Calculated properties

Within rev-vdW-DF2, the reaction Mo(C6H6)(CO)* → Mo(CO)* + C6H6* on Mo(110) (remark: this method missed its lab check; close to its periodic image, so may depend on the cell's size) is found to have a forward activation barrier from the adsorbed reactant of 0.75 eV.

the reaction BH3* → BH2* + H* on Rh(111) precovered with 1.3 acac per nm² (1.57 nm² cell, acac: acetylacetonate) was studied in RPBE//rev-vdW-DF2, where its forward activation barrier from the adsorbed reactant equals 0.04 eV.

Within RPBE//rev-vdW-DF2, the reaction CCO* → C2* + O* on Ru(0001) is found to have a forward activation barrier from the adsorbed reactant of 2.32 eV.

Within r2SCAN+rVV10//rev-vdW-DF2, the reaction cyclo[CH2CHCHCHCHCHCHCH]* → cyclo[CCHCH2CHCHCHCHCH]* + H* on Al-terminated θ-CuAl2(001) (remark: the same calculation in rev-vdW-DF2 missed its lab check; the surface itself rearranges) is found to have a forward activation barrier from the adsorbed reactant of 1.63 eV.